{"formula": "NbWGeSi3", "sg": "P4mm, #99", "case": "neutral vacancy on the W sublattice (V_{W}), supercell of 24 atoms", "xc": "DFT (LDA)", "DOS near E_F (about ±0.4 eV) [states/eV per atom]": 0.326}